First-principles data

substitutional Cu at an Al site of the coincidence interface joining Al-terminated θ-phase CuAl2(001) to Ta-terminated WC-structured TaN(0001), single antisite per 1.08 nm², domain-matched 3:15 in surface cells, rotated 15°, residual strain of 0.1% and -3.7% in the TaN / RPBE (remark: the same calculation in r2SCAN missed its lab check; an idealized interface, with no sites tried inside the TaN; the conductor would break within itself first; the fracture surfaces are metastable) / Rice-Wang change in the work of separation per antisite atom (negative if embrittling) (antisite atom on the CuAl2 fracture surface): -0.61 eV